DFT results

We ran PBEsol ΔSCF on HSE06 geometries on an O atom (bonded to 2 Si at 1.63 to 1.65 Å with an angle of 168°; 5.4 Å from the defect's centre; 0.5 Å into the amorphous Si4O5N2 from the interface) at an N vacancy (charge -1; 1.6 Å into the amorphous Si4O5N2 from the interface) in a stack of Si4O5N2 on Si(001) (remark: atoms' shifts narrowly missed their lab check; one small model of the interface) and found that its core-level O 1s binding-energy shift (relative to the same atom without the defect) is -0.23 eV, its initial-state part of the O 1s shift (relative to the same atom without the defect) is -0.20 eV and its final-state (screening) part of the O 1s shift (relative to the same atom without the defect) is -0.03 eV.

We ran r2SCAN ΔSCF on an O atom (neighbours Ga at 1.84 Å (which has 4 O), Zn at 1.94 Å (4 O), Zn at 2.20 Å (5 O), Zn at 2.40 Å (5 O); 3.26 Å from the defect) at an O vacancy (charge +2; the missing O was bonded to 2 In and 2 Zn; nearest metals Zn at 2.4 Å, In at 2.6 Å, Zn at 2.6 Å, In at 2.7 Å and In at 3.3 Å) in In-Ga-Zn oxide (amorphous, 5:1:3 metal atomic ratio) (remark: not checked against measurements; a learned potential made the glass; includes a lasting rearrangement of the glass; without the cell's charged background, about 0.2 eV higher per unit of positive charge) and found that its core-level O 1s binding-energy shift (relative to its element's mean in the defect-free film) is -0.18 eV.

We ran HSE06 ΔSCF on r2SCAN geometries on an O atom (neighbours In at 2.07 Å (which has 5 O), In at 2.14 Å (4 O), In at 2.20 Å (6 O); 2.36 Å from the defect) at an O vacancy (charge +2; the missing O was bonded to 4 In; nearest metals In at 2.2 Å, In at 2.5 Å, In at 2.5 Å, In at 2.6 Å and In at 3.1 Å) in In-Ga-Zn oxide (amorphous, 4:1:1 metal atomic ratio) (remark: not checked against measurements; a learned potential made the glass; without the cell's charged background, about 0.2 eV higher per unit of positive charge) and found that its core-level O 1s binding-energy shift (relative to its element's mean in the defect-free film) is 0.55 eV.

We ran r2SCAN ΔSCF on aluminum at the magnesium position next to gallium at the magnesium position in B1 MgO (charge 0, atom: O with 1 Al at 1.93 Å, 4 Mg at 1.97 to 2.34 Å and 1 Ga at 2.34 Å, 1.9 Å from the defect) (remark: such values missed their lab check) and found that its core-level O 1s binding-energy shift (relative to the perfect crystal) is -0.47 eV, its initial-state part of the O 1s shift (relative to the perfect crystal) is -0.01 eV and its final-state (screening) part of the O 1s shift (relative to the perfect crystal) is -0.46 eV.

When the O atom (of those within 4 Å) whose 1s level changes most at an O vacancy holding one H (charge -1; with two electrons trapped on metals) in amorphous In-Ga mixed oxide with a molar In-to-Ga ratio of 1:2 is calculated with HSE06 ΔSCF on r2SCAN geometries (remark: not checked against measurements; a learned potential made the glass; without the cell's charged background, about 0.2 eV higher per unit of positive charge; some sites may ionize in a larger cell; some sites aren't minima in HSE06; some sites include a lasting rearrangement of the glass; most sites are probably less stable than at charge +1), the core-level O 1s binding-energy shift (relative to its element's mean in the defect-free film, mean over 25 sites) is -0.26 eV, the core-level O 1s binding-energy shift (relative to its element's mean in the defect-free film, lowest of 25 sites) is -1.19 eV, the core-level O 1s binding-energy shift (relative to its element's mean in the defect-free film, highest of 25 sites) is 0.69 eV, the core-level O 1s binding-energy shift (relative to its element's mean in the defect-free film, mean over the 5 sites where it's bonded to 3 Ga) is 0.27 eV, the core-level O 1s binding-energy shift (relative to its element's mean in the defect-free film, mean over the 6 sites where it's bonded to 2 In and 1 Ga) is -0.86 eV and the core-level O 1s binding-energy shift (relative to its element's mean in the defect-free film, mean over the 3 sites where it's bonded to 2 In and 2 Ga) is -0.25 eV.

We ran HSE06 ΔSCF on r2SCAN geometries on an O atom (neighbours Ga at 1.85 Å (which has 4 O), Ga at 1.90 Å (5 O), In at 2.10 Å (6 O); 2.37 Å from the defect) at an O vacancy (charge +2; the missing O was bonded to 1 In and 2 Ga; nearest metals In at 2.3 Å, Ga at 2.5 Å, Ga at 2.9 Å, Ga at 3.1 Å and Ga at 3.3 Å) in amorphous In-Ga mixed oxide with a molar In-to-Ga ratio of 1:5 (remark: not checked against measurements; a learned potential made the glass; includes a lasting rearrangement of the glass; without the cell's charged background, about 0.2 eV higher per unit of positive charge) and found that its core-level O 1s binding-energy shift (relative to its element's mean in the defect-free film) is -0.07 eV.

When an O atom (neighbours Ga at 1.85 Å (which has 5 O), Ga at 1.89 Å (5 O), Ga at 1.97 Å (4 O); 2.64 Å from the defect) at interstitial H (charge -1; as H on metal; nearest metals Ga at 1.6 Å, Ga at 2.5 Å, Ga at 3.0 Å, Ga at 3.2 Å and Ga at 3.3 Å) in amorphous-phase Ga₂O₃ is calculated with r2SCAN ΔSCF (remark: not checked against measurements; a learned potential made the glass; usually not the lowest form at this charge; includes a lasting rearrangement of the glass; without the cell's charged background, about 0.2 eV higher per unit of positive charge), the core-level O 1s binding-energy shift (relative to its element's mean in the defect-free film) is -0.57 eV.

When Ca on Hf's site next to Ta on Hf's site in monoclinic HfO2 in P21/c (charge -1, atom: O with 1 Ta at 1.96 Å, 1 Hf at 2.01 Å and 1 Ca at 2.21 Å, 2.0 Å from the defect) is calculated with r2SCAN ΔSCF (remark: such values missed their lab check), the core-level O 1s binding-energy shift (relative to the same site in the perfect crystal) is -0.28 eV, the core-level O 1s binding-energy shift (relative to the mean over O's sites in the perfect crystal) is -0.52 eV, the initial-state part of the O 1s shift (relative to the same site in the perfect crystal) is -0.21 eV and the final-state (screening) part of the O 1s shift (relative to the same site in the perfect crystal) is -0.07 eV.